Calculations on gold (#225) (shear plane (110), shear direction [1-10], remaining stresses zero) with DFT (r2SCAN) yield a stiffness of the softest long-wavelength acoustic mode at a shear strain of 12.2% of 0.4 GPa.
With rev-vdW-DF2//r2SCAN+rVV10, we obtain for the reaction GeH4(g) → GeH3* + H* (dissociative adsorption; GeH3 goes to the C atom and H to the Si atom) at the two atoms of one dimer (bare Si and bare C) on clean Si(001)-2×1 (2.36 nm² cell) (remark: r2SCAN+rVV10 missed its lab check on barriers) an E$_a$ (relative to the adsorbed state) of 0.36 eV, a saddle-point energy relative to the separated reactants of -0.04 eV, a reverse activation barrier E$_a$(rev) of 1.84 eV and an overall activation energy, largest rise from any state to a later one of 0.36 eV.
Calculations on an isolated pair of neutral Al and I atoms (lowest electronic state found, head-on collision, by centre-of-mass energy) with scalar-relativistic Hartree-Fock (remark: not checked against measurements) yield a minimum approach distance at an energy of 1 eV of 1.933 angstrom, a minimum approach distance at an energy of 3 eV of 1.841 angstrom, a minimum approach distance at an energy of 10 eV of 1.649 angstrom, a minimum approach distance at an energy of 30 eV of 1.391 angstrom, a minimum approach distance at an energy of 100 eV of 1.058 angstrom and a minimum approach distance at an energy of 300 eV of 0.799 angstrom.
Calculations on Cl migration by the interstitial mechanism in wurtzite AlN (P63mc) (path: the lowest for long-range travel, charge +1) with DFT (r2SCAN) (remark: a rival form or path lies close; not checked against measurements) yield a migration barrier at a hydrostatic volumetric strain of -1.5% of 1.543 eV, a migration barrier at a hydrostatic volumetric strain of +1.5% of 1.477 eV, a migration barrier E$_m$ (ε$_{biaxial}$ = -2%, (001) plane) of 2.037 eV, a diffusion barrier for the most favourable orientation under uniaxial [100] loading, strain -1% of 1.579 eV and a diffusion barrier for the most favourable orientation under uniaxial [100] loading, strain +1% of 1.410 eV.
With r2SCAN+rVV10, we obtain for the SF$_4$/m-HfO$_2$(-111) adsorption system, fluorinated surface with 18.3 fluorine atoms/nm² (coverage 0.76 per nm², reacted: split into SF3 (unbound) and F (on Hf), 1 S-F bond opened) (remark: not checked against measurements; the surface is metastable, as it has a lower form; other products may be lower) an energy of reactive adsorption from the gas phase, negative for exothermic adsorption of -1.06 eV.
Calculations on B$_2$Ta$_3$ (#127) (r2SCAN-relaxed structure) with PBEsol + Boltzmann transport with a constant relaxation time (remark: the same calculation in r2SCAN missed its lab check on Hall coefficients for a constant mean free path) yield an ordinary low-field Hall coefficient R$_H$ for B ∥ a at 295 K (negative for electrons) of 1.86 ×10⁻¹⁰ m³/C, a low-field ordinary Hall coefficient R$_H$ at 295 K for B ∥ c of 3.02 ×10⁻¹⁰ m³/C and an ordinary ⟨R$_H$⟩ (295 K, B → 0, orientation average) of 2.25 ×10⁻¹⁰ m³/C.
Calculations on the $\mathrm{F_{O}}$–$\mathrm{H_{i}}$ center in anatase (titanium dioxide) (charge +2, atom: Ti with 5 O at 1.87 to 1.94 Å and 1 F at 2.22 Å, 2.2 Å from the defect) with r2SCAN ΔSCF (remark: such values missed their lab check, which had only other elements) yield a ΔBE(Ti 2p) vs. defect-free bulk of 0.23 eV, a Ti 2p BE shift due to initial-state effects, relative to the perfect lattice of 0.19 eV and a screening contribution to the Ti 2p binding-energy shift with respect to the pristine crystal of 0.04 eV.
With r2SCAN ΔSCF, we obtain for an In atom (neighbours O at 2.13, 2.16, 2.17, 2.17 and 2.64 Å; H at 1.80 Å; nearest metal In at 3.22 Å; 1.8 Å from the defect) at interstitial H (charge -1; as H on metal; nearest metals In at 1.8 Å, In at 1.8 Å, In at 3.2 Å, In at 3.3 Å and In at 3.5 Å) in non-crystalline In–Ga–Zn oxide with [In]:[Ga]:[Zn] = 10:1:1 (remark: not checked against measurements; a learned potential made the glass; usually not the lowest form at this charge; includes a lasting rearrangement of the glass; without the cell's charged background, about 0.2 eV higher per unit of positive charge) an In 3d core-level binding energy shift relative to the In average in the defect-free film of 0.00 eV.
With scalar-relativistic r2SCAN, we obtain for the tantalum–platinum neutral-atom pair in isolation (lowest-energy state found, with respect to the isolated atoms) (remark: not checked against measurements) an interatomic potential at 0.45 Å of 7511.7 eV, an interatomic potential at 0.5 Å of 5283.1 eV, an interatomic potential at 0.6 Å of 2667.1 eV, an interatomic potential at 0.7 Å of 1453.5 eV, an interatomic potential at 0.8 Å of 826.7 eV and an interatomic potential at 0.9 Å of 483.1 eV.
With RPBE//rev-vdW-DF2, we obtain for the dissociation of adsorbed MoOCl into adsorbed MoO and Cl on Mo(321) (remark: this method puts whole depositions too far uphill) a Δ$_r$E for separately adsorbed species of -0.53 eV.
Calculations on the gas-phase reaction Ti(NHMe)4 → Ti(NHMe)3 + NHMe with PBE0-D3(BJ) yield a d$_{reactant}$(Ti-N), leaving ligand of 1.902 angstrom, a total Mayer-Wiberg bond order to the leaving ligand of 0.97, an inverse compliance constant of the breaking bond of 302 N/m, a q$_{Bader}$(leaving ligand) in the reactant of -0.54 e and a D$_e$ to unrelaxed fragments of 384 kJ/mol.
With DFT-PBEsol, we obtain for cubic rocksalt (B1) AlN doped with germanium on 6.25% of the cation sites, charge-balanced by vacancies on 2.08% of the cation sites (fully relaxed, single Al$_{44}$Ge$_3$N$_{48}$ SQS) (remark: the same calculation in HSE06 missed its lab check) a computed band gap (counting any defect levels) of 3.09 eV.
With DFT-PBEsol, we obtain for Σ3 [1-10] tilt ATGB in fcc Al with (22-1) and (001) terminating planes (remark: the same calculation in r2SCAN missed its lab check) a grain-boundary energy, γ$_{GB}$ of 0.380 J m-2.
Calculations on the aqueous oxidation of the Si-H bond of Si(SiH3)3-H (a cluster model of silicon) by peracetic acid with HF (one-step oxidation mechanism, with 3 additional explicit waters, etchant as a preformed complex at 1 M) with ωB97M-V/SMD//B3LYP-D4 (remark: this method missed its lab check; B3LYP-D4 and ωB97M-V disagree, so the saddle may be misplaced; probably too high, as this functional overestimates saddles with a long O-O bond) yield a gas-phase ΔE$_{el}$ part of the activation Gibbs energy at 25 °C of 114.4 kJ/mol, a contribution of implicit solvation to the free energy of activation at 25 °C of -16.1 kJ/mol, a zero-point energy contribution to the Gibbs free energy of activation at 25 °C of -7.5 kJ/mol, a thermal correction to ΔH‡ at 25 °C (ZPE not included) of 3.9 kJ/mol and an entropy correction (-TΔS) to the Gibbs activation energy at 25 °C of 45.8 kJ/mol.
With RPBE//r2SCAN+rVV10, we obtain for the reaction Si2H6(g) → Si2H5* + H* (dissociative adsorption; Si2H5 goes to the Si atom and H to the As atom) at the two atoms of one dimer (bare Si and bare As) on clean Si(001)-(2×1) surface (A = 2.36 nm² per surface cell) (remark: r2SCAN+rVV10 missed its lab check on barriers; a lower path may exist) an E$_a$ (relative to the adsorbed state) of 1.00 eV, a saddle-point energy relative to the separated reactants of 1.14 eV and an overall activation energy, largest rise from any state to a later one of 1.14 eV.
With PBEsol ΔSCF on r2SCAN+rVV10 geometries, we obtain for an F atom (bonded to Si of the surface; one of 2 alike) of reacted SF6 (split into F4S (with no bond to the surface) and 2 × F (on Si)) on Si(100)-(2×1) with two H atoms per dimer, one at each end (at a coverage of 0.85/nm²) (remark: not checked against measurements; other products may be lower) a F 1s core-level shift (CLS) from the line of F bound to S in gas-phase SF$_6$ of -4.14 eV.
With B3LYP-D4/C-PCM, we obtain for the first transition state in the aqueous cleavage of the In-P bond of In(OH)2(H2O)-PH2 (a cluster model of InP) by water (helped by NH3) (3 further explicit waters, etchant at 1 mol/L, hydrolysis; at this point: H transfer) an In–P distance to the leaving group of 2.632 angstrom and an abs(ν$_{imag}$) of 948 cm⁻¹.
Calculations on a Si atom (bonded to 4 O at 1.61 to 1.63 Å; bonded to the added O; 1.6 Å into the amorphous SiO2 from the interface) at an N dangling bond (backed by two Si) with O in place of the N (charge 0; 1.9 Å into the amorphous SiO2 from the interface) in a stack of nitrided SiO$_2$/Si(001) with PBEsol ΔSCF on HSE06 geometries (remark: atoms' shifts narrowly missed their lab check; one small model of the interface; the frozen core made Si's shifts 12% too large in test molecules; includes this model's interface dipole) yield a Si 2p core-level shift relative to the mean binding energy inside defect-free Si of 3.49 eV, an initial-state contribution to the Si 2p core-level shift relative to the mean line position inside the defect-free Si of 1.59 eV and a final-state contribution to the Si 2p core-level shift relative to the mean line inside defect-free Si of 1.90 eV.
Calculations on a $\mathrm{C_{O}}$ center in m-zirconia (charge +1, spin 1/2, on the O site with 3 Zr at a mean 2.09 Å, about C1 symmetry, nucleus: O with 1 C at 1.38 Å and 3 Zr at 2.13 to 2.80 Å, 1.38 Å from the atom with the most spin) with r2SCAN on HSE06 geometries (remark: this charge is never the stable one; in a test radical the isotropic part was over 25% off the all-electron value) yield an isotropic ¹⁷O hyperfine constant A$_{iso}$ of -25.0 MHz and an anisotropic ¹⁷O hyperfine coupling constant b (A∥ = a + 2b) of -18.7 MHz.
With HSE06 on r2SCAN geometries, we obtain for an O atom (bonded to 1 In and 2 Zn; 3.81 Å from the defect) at interstitial H (charge -1; as a hydroxyl; nearest metals Zn at 2.4 Å, Ga at 2.4 Å, Ga at 2.5 Å, In at 2.7 Å and Zn at 2.7 Å) in melt-quenched amorphous InGaZnO$_4$ (quench rate 270 K/ps) (remark: such values missed their lab check; a learned potential made the glass; the structure isn't a minimum in HSE06; it may ionize in a larger cell; metals trap two of the electrons, and in HSE06 such forms are almost never as stable as charge +1; the sign means little, as η is near 1) a ¹⁷O quadrupole coupling constant (C_Q) of -4.65 MHz.
Calculations on a $\mathrm{H_{O}}$ center in β-gallium oxide (#12) (1×10²⁰ cm⁻³ defects of charge +1 on threefold O sites shared by two Ga-centered tetrahedra, ignoring phonon scattering by free carriers, mean over all directions) with HSE06 (partly with r2SCAN force constants) + T-matrix and Boltzmann transport (remark: the same calculation in r2SCAN missed its lab check on dopants that give free carriers; the defect's scattering is probably a little low) yield a κ$_{lat}$ at 300 K with boundary scattering (L = 20 nm) of 5.21 W/mK, a κ$_{lat}$ at 300 K with boundary scattering (L = 100 nm) of 8.21 W/mK and a κ$_{lat}$ at 300 K with boundary scattering (L = 1000 nm) of 12.3 W/mK.
Calculations on adsorbed CH$_2$CHC(CCH)CHC on Ru(10-15) with rev-vdW-DF2 yield a net Bader charge of the adsorbate of -1.44 e, a ΔΦ upon adsorption (1 adsorbate per 1.35 nm²) of -0.47 eV and a highest-frequency harmonic mode of the adsorbate of 3081 cm⁻¹.
Calculations on an O atom (bonded to 1 In and 2 Ga; 3.30 Å from the defect) at an O vacancy (charge +2; the missing O was bonded to 4 In; nearest metals In at 2.1 Å, In at 2.2 Å, In at 2.5 Å, In at 2.7 Å and Ga at 3.7 Å) in non-crystalline In-Ga oxide of metal composition In:Ga = 1:1 with HSE06 on r2SCAN geometries (remark: such values missed their lab check; a learned potential made the glass) yield a ¹⁷O quadrupole coupling constant (C_Q) of 6.57 MHz.
Calculations on the $\mathrm{Li_{Ga}}$–$\mathrm{H_{i}}$ center in wurtzite gallium nitride (charge -1, C3v symmetry, local vibrational mode: the 3rd highest of 6, mostly of atoms other than the defect's H and Li, in a phonon gap) with DFT (r2SCAN) yield a modal KE fraction (N neighbour, 1.01 Å from defect H) of 0.21, a fraction of the mode's kinetic energy on an N atom 1.92 Å from the defect's Li (largest fraction among 3 such atoms) of 0.17, a proportion of the vibrational mode's kinetic energy carried by an N neighbour 1.92 Å away from the Li of the defect (2nd greatest share of 3 such neighbours) of 0.17 and a fractional contribution to the mode's kinetic energy from the 3rd largest contributor of 3 nitrogen atoms 1.92 Å from the defect's lithium of 0.16.
Calculations on the aqueous cleavage of the Si-Ge bond of SiH2(OH)-Ge(GeH3)3 (a cluster model of SiGe) by HF (3 further explicit waters, etchant at 1 mol/L, associative path) with ωB97M-V/SMD//B3LYP-D4 (remark: this method missed its lab check) yield an electronic energy ΔE of the product complex referenced to the free reactants of -127.0 kJ/mol.
With r2SCAN+rVV10//rev-vdW-DF2, we obtain for the reaction Cu(dmap)2* → Cu(dmap)* + dmap* on Al-terminated θ-CuAl2(001) (dmap: 1-dimethylamino-2-propoxide) (remark: this method puts whole depositions too far uphill) a Δ$_r$E for separately adsorbed species of -1.62 eV.
Calculations on Mo on Ta's site in amorphous Ru37Ta37N26 (mean over sites) with RPBE on r2SCAN geometries (remark: not checked against measurements; a learned potential made the glass; only 2 sites gave a value; sites were chosen for an easy hop of the host's atom) yield a ΔE‡ for the hop into a neighboring Ta vacancy of 1.55 eV.
With DFT (r2SCAN), we obtain for the (110) antiphase domain boundary with a lateral shift in cadmium telluride (#216) (after in-plane rigid-body translation from the ideal structure, repeat period 30 Å) (remark: not checked against measurements; a shift away from the gap comes only from the repetition) a computed BGN of 0.016 eV, a ΔE$_v$ relative to the perfect crystal of 0.079 eV and a conduction-band-edge shift with respect to the defect-free crystal, ΔE$_{CBM}$ of 0.062 eV.
Calculations on the iron–xenon neutral-atom pair in isolation (lowest state identified, negative values mean the xenon end is negative) with scalar-relativistic r2SCAN yield an electric dipole moment at an internuclear distance of 0.7 Å of 0.42 D, an electric dipole moment at an internuclear distance of 0.8 Å of 2.08 D, an electric dipole moment at an internuclear distance of 0.9 Å of 0.39 D, an electric dipole moment at an internuclear distance of 1 Å of 0.17 D, an electric dipole moment at an internuclear distance of 1.1 Å of 0.52 D and an electric dipole moment at an internuclear distance of 1.2 Å of 0.01 D.
Calculations on H2 adsorbed on N-MoO$_2$Br* on amorphous Si$_3$N$_4$ (4.3 NH$_2$ nm⁻², 4.3 NH nm⁻²) formed from MoO$_2$Br$_2$ and N-H* by HBr elimination (A = 1.16 nm² per cell) with r2SCAN+rVV10 (remark: one patch of a glass that a learned potential made; the precursor's own reaction is doubtful; the slab has a lower form) yield a nearest-neighbor distance from the molecule's H to surface N of 2.84 angstrom and a Bader net charge of the adsorbate of -0.01 e.
With hybrid DFT (HSE06), we obtain for a $\mathrm{Cd_{Zn}}$ center in wurtzite zinc oxide (neutral charge state) an on-site IFC of Cd (softest axis) of 10.8 eV/Å², a Cd self-force constant in the principal direction of intermediate stiffness of 11.9 eV/Å² and an on-site force constant of Cd along the stiffest direction of 11.9 eV/Å².
With DFT (r2SCAN), we obtain for I trapped at a vacancy in Rh (Fm-3m) (vacancies in equilibrium, under 1 bar of I2, if no compound forms) (remark: not checked against measurements) a log10 of the iodine solubility (atoms per host atom) at 100 °C of -38.0, a log10 of the iodine solubility (atoms per host atom) at 400 °C of -23.1 and a log10 of the iodine solubility (atoms per host atom) at 800 °C of -16.1.